Computed values

[TASK] N on O's site near the interface of amorphous Al2O3 on amorphous InGaZn4O7, 6.4 Å into the amorphous InGaZn4O7 from interface 1 (remark: one site in one model; one charge is only metastable; the glass itself may hold the carrier; includes a wider rearrangement of the stack; the same calculation in HSE06 missed its lab check): ε(+4/+3) − E_VBM, a-InGaZn₄O₇ = -0.53 eV